PET-OMat-S (machine-learned potential) predicts that AgAuSb (space group P4/nmm) has a formation energy per atom of 0.07 eV/atom.
DFT (PBEsol) gives Sr₂PbSnO₆ (space group C2/m, #12) (remark: doubtful: it includes the strain energy of another functional's geometry) a formation energy per atom of -2.05 eV/atom.
LAK gives FeCoPtNi (space group Pmmm, #47) (remark: doubtful: it includes the strain energy of another functional's geometry) a formation energy per atom of -0.24 eV/atom.
PET-OMat-S (machine-learned potential) gives AlCu (space group Pmmn, #59) a formation energy per atom of -0.16 eV/atom. Experiment gives AlCu (C2/m) a formation enthalpy of -9.8 kcal/mol, or -0.212 eV/atom (298 K).
MACE-MPA-0 (machine-learned potential) gives ordered LuIn₀.₅Ga₀.₅O₃ (space group P-6m2, #187) a formation energy per atom of -2.84 eV/atom.
MACE-MPA-0 (machine-learned potential) gives LiInAsCl (space group R3m, #160) a formation energy per atom of -0.92 eV/atom.
MACE-MPA-0 (machine-learned potential) predicts that In₂BAlSb₄ (space group P-4m2, #115) has a formation energy per atom of 0.12 eV/atom.
DFT (PBE) gives NiGe (space group P6₃/mmc, #194) (remark: doubtful: it includes the strain energy of another functional's geometry) a formation energy per atom of -0.27 eV/atom.
DFT (PBEsol) predicts that IrCoAl₂ (space group Fm-3m, #225) has a formation energy per atom of -0.76 eV/atom.
SCAN gives Pt₂PdNiSi₄ (space group Pm, #6) (remark: doubtful: it includes the strain energy of another functional's geometry) a formation energy per atom of -0.69 eV/atom.
DFT-LDA gives K₂LiBiCl₆ (space group P4/mmm, #123) a formation energy per atom of -1.64 eV/atom.
SevenNet-l3i5 (machine-learned potential) gives ZrTaSi₄ (space group Amm2, #38) a formation energy per atom of -0.54 eV/atom.
r2SCAN meta-GGA gives ordered IrGe₀.₅Si₀.₅ (space group Pmn2₁, #31) (remark: doubtful: it includes the strain energy of another functional's geometry) a formation energy per atom of -0.52 eV/atom.
PET-OMat-S (machine-learned potential) predicts that SnAs2CSe5 (space group P3m1) (remark: doubtful: it includes the strain energy of another functional's geometry) has a formation energy per atom of 0.39 eV/atom.
PBE+D3(BJ) gives TiBiO3 (space group R-3) a formation energy per atom of -2.10 eV/atom.
MS2 gives TiWAl₂ (space group Cmmm, #65) a formation energy per atom of -0.19 eV/atom.
DFT (PBE) gives NbW₂Si₆ (space group C222, #21) a formation energy per atom of -0.37 eV/atom.
PET-MAD-S 1.6 (machine-learned potential) gives Al₃B₅As₈ (space group Cm, #8) a formation energy per atom of -0.01 eV/atom.
PET-OMat-S (machine-learned potential) gives Ru3NiSi8 (space group R-3m) a formation energy per atom of -0.32 eV/atom.
DFT (PBEsol) gives Na₂SnPbI₆ (space group P4/mmm, #123) a formation energy per atom of -0.82 eV/atom.
DFT (PBE) gives Tm2Fe3Al9 (space group Cmcm) a formation energy per atom of -0.41 eV/atom.
optB88-vdW predicts that InGaAlN₃ (space group P3m1, #156) has a formation energy per atom of -0.80 eV/atom.
rev-vdW-DF2 predicts that ordered Na₀.₅Li₀.₅ScS₂ (space group P4/mmm, #123) has a formation energy per atom of -1.79 eV/atom.
DFT (PBEsol) predicts that Cd3Se4 (space group C2/m) has a formation energy per atom of -0.38 eV/atom.
r2SCAN+rVV10 gives Ti₄Ir₅Ni (space group P4/mmm, #123) (remark: doubtful: it includes the strain energy of another functional's geometry) a formation energy per atom of -0.77 eV/atom.
DFT (PBEsol) predicts that ordered Ga₀.₅Al₀.₅Sb (space group Cm, #8) has a formation energy per atom of -0.12 eV/atom.
revTPSS predicts that Ge₅Si₉ (space group R3m, #160) (remark: doubtful: it includes the strain energy of another functional's geometry) has a formation energy per atom of 0.03 eV/atom.
WC gives SnGe₂Te₃ (space group Immm, #71) a formation energy per atom of -0.16 eV/atom.
vdW-DF-cx predicts that Sr3O2Se (space group I4/mmm) has a formation energy per atom of -2.55 eV/atom.
r2SCAN meta-GGA gives ZrTi₂W₃N₆ (space group P3m1, #156) a formation energy per atom of -0.96 eV/atom.
PET-OMAD-S+D3(BJ) (machine-learned potential) gives ordered SnS₁.₇₅Se₀.₂₅ (space group Pm, #6) a formation energy per atom of -0.56 eV/atom.
optB88-vdW predicts that CoNiSi2 (space group Pmn21) has a formation energy per atom of -0.46 eV/atom.